Calculations on a neutral F interstitial in Ca2CrPO7 (Cm) (33-atom cell) with r²SCAN yield a calculated largest spacing between adjacent energy levels near the Fermi level of 1.544 eV and a calculated energy gap between occupied and unoccupied states of 0.047 eV. With r²SCAN, we obtain for monoclinic Ag2Au5Mg (C2/m, No. 12) a density of states within about 0.4 eV of the Fermi energy of 0.271 states/eV per atom.